According to rev-vdW-DF2, O at the coincidence interface of Mo(110) with two sheets of graphene (one solute atom per 1.12 nm², matched at 16:22 surface cells, rotated by 6.2°, graphene strained by -0.1% and -2.6%) (remark: not checked against measurements; an idealized interface, with no sites tried inside the graphene) has a segregation energy from an interstitial site in bulk Mo (negative if bound) (most stable site) of -2.99 eV.